compound, system, functional, remark, result
"Ru(0001) surface carrying 23.8 adsorbed hydrogen atoms per nm², with no termination before adsorption", surface area of 0.76 nm² per cell, r2SCAN+rVV10, this method missed its lab check on level shifts, φ 4.76 eV; shift in work function (ΔΦ) caused by the surface modification -0.32 eV
O-Mo(NMe2)3* on amorphous SiO2 (4.1 OH nm⁻²) formed from Mo(NMe2)4 and O-H* by HNMe2 elimination, "reaction Mo(NMe2)3* + H2 → MoH(NMe2)2* + HNMe2, A = 1.45 nm² per cell", rev-vdW-DF2//r2SCAN+rVV10, not checked against measurements; a structure isn't fully relaxed; one patch of a glass that a learned potential made; the adsorbed molecule has a nearly broken bond; the slab has a lower form, activation energy Ea referenced to the adsorbed state 1.05 eV